DFT results

calcium molybdenum oxide (CaMo2O4) in #141 / HSE06 hybrid DFT / largest spin moment on one atom 2.186 μB
Ti-Ta-Fe compound TiTaFe4 in #156 / DFT (PBE) / largest spin moment on one atom 1.590 μB
barium iron oxide (BaFe4O7) in #176, +0.75% uniaxial deformation along [1-100] / r2SCAN meta-GGA (remark: not the ground state) / largest spin moment on one atom 4.105 μB / energy relative to the unstrained cell 0.305 meV/atom / uniaxial stress, positive in tension 0.924 GPa
cesium uranium gold telluride (CsUAuTe3) in #63, under biaxial strain of +1.2% in the (010) plane / HSE06 hybrid DFT / largest spin moment on one atom 2.056 μB
cesium molybdenum fluoride (Cs2MoF6) in #164 / HSE06 hybrid DFT / largest spin moment on one atom 1.717 μB
sodium terbium telluride (NaTbTe2) in #166 / HSE06 hybrid DFT / largest spin moment on one atom 5.916 μB
Fe1 O6 Sb2 Sr1 in #146, lattice parameters set to CaFeSb2O6 values / PBEsol+SOC / largest spin moment on one atom 3.603 μB / largest orbital moment on one atom, in size 0.051 μB
gadolinium vanadium oxide (GdVO3) in #221, lattice parameters set to PrVO3 values / DFT (PBEsol) (remark: doubtful) / largest spin moment on one atom 6.568 μB